Calculated properties

Task: estimate the PBEsol result for Sb4GaP4As [Imm2].
Answer: density of states within about 0.2 eV of the Fermi level 0.329 states/eV per atom

Q: What does LDA give for Cd6Si2N [Fm-3m]?
A: The density of states within about 0.2 eV of the Fermi level is 0.372 states/eV per atom.

Task: estimate the HSE06 result for ZnBa [Cmcm].
Answer: density of states within about 0.2 eV of the Fermi level 0.667 states/eV per atom and mean Fermi velocity 3.345 10⁵ m/s

Task: estimate the HSE06 result for VMoP [P-62m] (on the lattice of NbVP).
Answer: density of states within about 0.2 eV of the Fermi level 0.564 states/eV per atom

Q: What does r2SCAN give for Ag4PtPd4 [I4/mmm] (-1% uniaxial strain along [001])?
A: The density of states within about 0.2 eV of the Fermi level is 0.457 states/eV per atom, the energy relative to the unstrained cell is 0.249 meV/atom and the uniaxial stress, positive in tension is -0.634 GPa.

Q: What does HSE06 give for Nb3B4 [Immm] (+4.5% shear strain between [010] and [001])?
A: The density of states within about 0.2 eV of the Fermi level is 0.250 states/eV per atom, the energy relative to the unstrained cell is 16.27 meV/atom and the shear stress is 11.30 GPa.

Q: What does r2SCAN give for L10 PtV?
A: The density of states within about 0.2 eV of the Fermi level is 0.622 states/eV per atom, the mean Fermi velocity is 4.915 10⁵ m/s, the Drude plasma energy (mean over directions) is 5.708 eV, the Drude plasma energy (in the basal plane) is 5.830 eV, the Drude plasma energy (along c) is 5.456 eV and the resistivity times mean free path, ρλ (mean over directions) is 8.737 10⁻¹⁶ Ω m².

Q: What does BEEF-vdW give for MgNiRuZr [F-43m]?
A: The density of states within about 0.2 eV of the Fermi level is 0.380 states/eV per atom and the mean Fermi velocity is 3.290 10⁵ m/s.

Task: estimate the LDA result for AgAl3 [P4/nmm] (remark: doubtful: the k-mesh, or the interpolation on it, may be too coarse).
Answer: density of states within about 0.2 eV of the Fermi level 0.309 states/eV per atom

Task: estimate the r2SCAN result for GaMn [Pm-3m].
Answer: density of states within about 0.2 eV of the Fermi level 0.542 states/eV per atom, mean Fermi velocity 4.949 10⁵ m/s, spin polarisation near the Fermi level -56.16 % and largest spin moment on one atom 3.560 μB

Task: estimate the r2SCAN result for TiW3CN3 [P4mm] (on the lattice of Hf3TiCN3).
Answer: density of states within about 0.2 eV of the Fermi level 0.507 states/eV per atom

Task: estimate the HSE06 result for GaNb [Cmcm] (-1.5% biaxial strain in the (010) plane) (remark: doubtful: the average over energy may be far from the value at the Fermi level itself, and can even change the other way).
Answer: density of states within about 0.2 eV of the Fermi level 0.190 states/eV per atom

Task: estimate the LDA result for PtAg [P4/nmm].
Answer: density of states within about 0.2 eV of the Fermi level 0.839 states/eV per atom and mean Fermi velocity 4.204 10⁵ m/s

Task: estimate the PBEsol result for AlNiCu [Imma].
Answer: density of states within about 0.2 eV of the Fermi level 0.495 states/eV per atom, shear modulus (Hill average) 68.81 GPa, Young's modulus (Hill average) 181.1 GPa, resistivity times mean free path, ρλ (mean over directions) 11.59 10⁻¹⁶ Ω m², Poisson's ratio (Hill average) 0.316 and longitudinal speed of sound in a polycrystal 6.153 km/s

Task: estimate the HSE06 result for Ag2ZrLaSb2 [P-3m1].
Answer: density of states within about 0.2 eV of the Fermi level 0.386 states/eV per atom

Q: What does WC give for IrNbTaTi [F-43m]?
A: The density of states within about 0.2 eV of the Fermi level is 0.748 states/eV per atom and the mean Fermi velocity is 3.679 10⁵ m/s.

Task: estimate the OFR2 result for Cu3Ti [Pmmn].
Answer: density of states within about 0.2 eV of the Fermi level 0.641 states/eV per atom

Task: estimate the LDA result for AlZn4Pt2Si [P-6m2].
Answer: density of states within about 0.2 eV of the Fermi level 0.154 states/eV per atom

Q: What does HSE06 give for VW2C2 [Immm]?
A: The density of states within about 0.2 eV of the Fermi level is 0.304 states/eV per atom.

Task: estimate the vdW-DF result for Ge3Pb6C [R3m].
Answer: density of states within about 0.2 eV of the Fermi level 0.252 states/eV per atom

Task: estimate the SOGGA11 result for NbReB2 [Amm2].
Answer: density of states within about 0.2 eV of the Fermi level 0.444 states/eV per atom and mean Fermi velocity 5.631 10⁵ m/s

Q: What does r2SCAN give for L12 YAl3?
A: The density of states within about 0.2 eV of the Fermi level is 0.279 states/eV per atom, the mean Fermi velocity is 8.717 10⁵ m/s, the Drude plasma energy (mean over directions) is 5.959 eV and the resistivity times mean free path, ρλ (mean over directions) is 14.27 10⁻¹⁶ Ω m².

Q: What does optB88-vdW give for CrTi2Mg [P4/mmm] (on the lattice of MgTi2Mo)?
A: The density of states within about 0.2 eV of the Fermi level is 1.192 states/eV per atom and the mean Fermi velocity is 2.057 10⁵ m/s.

Task: estimate the r2SCAN result for CdHg2Mn2O5 [R3m].
Answer: density of states within about 0.2 eV of the Fermi level 0.168 states/eV per atom, spin polarisation near the Fermi level 56.85 % and largest spin moment on one atom 4.038 μB